[r2SCAN+rVV10] Sc3Ge4 (Cmcm): elongation ratio of the Wulff shape = 1, flatness of the equilibrium crystal habit = 1.007, Wulff area ratio A_{hkl}/A_total for the dominant form = 23 %, Wulff-averaged surface energy = 1.24 J/m^2, E_f of a 5 nm nanoparticle = -0.586 eV/atom, particle sphericity from the Wulff construction = 0.95
[r2SCAN+U] V9O22 (P-1): ΔHf = -2.28 eV/atom
[r²SCAN] K2Sb4S7 (C2/c): magnetic moment per atom = 0.00 μ_B/atom
[the study of doping limits (r2SCAN, against HSE06's band edges)] chalcopyrite BeSnAs2 (I-42d): n-type doping limit (E_CBM − EF) = 0.09 eV, VBM-referenced Fermi energy at the hole-doping limit = -0.37 eV, lower of the n-type and p-type doping limits = -0.37 eV
[RPBE] (0001) CoMnN2 surface (R3m): O adsorption energy (RPBE) = 1.337 eV
[r2SCAN+rVV10] Ag2CdSnTe3S (Cm), neutral S vacancy defect (VS): net magnetic moment of the vacancy supercell relative to the pristine supercell = 0.00 μB
[HSE06] Zr2GaN (P63/mmc): ΔHf = -1.26 eV/atom
[B3LYP] Ba7BiW8O32 (P1): ΔHf = -2.76 eV/atom
[r²SCAN] FeCo5 (P4/mmm): crystal density = 8.73 g/cm^3, energy above the lowest-energy combination of other phases = 3 meV per atom, cohesive energy of the solid = 4.79 eV/atom, total DOS at the Fermi energy = 0.72 per eV per atom
[r²SCAN] PrCoAl4 (Pmma): cell volume per atom = 17.7 Å³/atom
[the study of a defect (r2SCAN, against HSE06's band edges)] Al5C3N (P63/mmc), interstitial Ni: E_f(defect) at EF = (EV + EC)/2 for the most favorable chemical potentials = 3.19 eV, midgap interstitial formation energy E_form relative to the elemental phase = 2.17 eV
[r2SCAN+U] NiMnF6 (R-3): crystal density = 4.12 g/cm^3, energy above the lowest-energy combination of other phases = -75 meV per atom
[BEEF-vdW, on RPBE's structures] (301) LuPt8 surface (I4/mmm): H adsorption energy (BEEF-vdW) = -0.42 eV, S adsorption energy (BEEF-vdW) = -1.75 eV, ΔE_H* − ΔE_S* from BEEF-vdW = 1.32 eV
[an optimally tuned hybrid with spin-orbit coupling] ScAlTe3 (Cmc21): theoretical bandgap energy = 1.37 eV
[r²SCAN] Ba2MnGe2O7 (P-421m), (201) surface: surface formation energy = 0.86 J/m^2
[r2SCAN+rVV10] YFe2SiC (Cmcm): crystal density = 5.94 g/cm^3, energy above the lowest-energy combination of other phases = -14 meV per atom, cohesive energy of the solid = 5.81 eV/atom, total DOS at the Fermi energy = 0.36 per eV per atom
[r2SCAN+rVV10] VTeSe (P3m1): crystal density = 6.10 g/cm^3, energy above the lowest-energy combination of other phases = 100 meV per atom, cohesive energy of the solid = 4.03 eV/atom, total DOS at the Fermi energy = 0.64 per eV per atom
[r²SCAN] V5Ru6Ge (P2/m): modulus of rigidity = 107 GPa, elastic modulus (E) = 281 GPa
[RPBE] Nb3Tc (P4/mmm) (remark: −1.99 eV on another face): N adsorption energy (RPBE) = -2.37 eV
[r2SCAN+rVV10] Ba2SnTe3 (C2/c), (20-1) surface: VBM depth below vacuum = 4.41 eV
[r2SCAN+rVV10] HgSnAs2 (I-42d): elongation ratio of the Wulff shape = 1.02, flatness of the equilibrium crystal habit = 1, Wulff area ratio A_{hkl}/A_total for the dominant form = 42 %, Wulff-averaged surface energy = 0.57 J/m^2, E_f of a 5 nm nanoparticle = 0.090 eV/atom, particle sphericity from the Wulff construction = 0.96
[r²SCAN] Nb3SnC (Cmcm), (130) surface: electron work function = 4.24 eV
[r2SCAN+rVV10] Nb4NiSi (P4/mcc): crystal density = 8.01 g/cm^3, energy above the lowest-energy combination of other phases = 49 meV per atom, cohesive energy of the solid = 6.54 eV/atom, total DOS at the Fermi energy = 0.85 per eV per atom
[r²SCAN] AgCuZnSnTe4 (I-4): modulus of rigidity = 19 GPa, elastic modulus (E) = 51 GPa